DFT results

With HSE06 with spin–orbit coupling, we obtain for electrons in MgCdSeS (P3m1) a Seebeck coefficient at 900 K (doping 1e+18 per cm³) of -425 μV/K, a Seebeck coefficient at 900 K (doping 1e+19 per cm³) of -234 μV/K and a Seebeck coefficient at 900 K (doping 1e+20 per cm³) of -84 μV/K.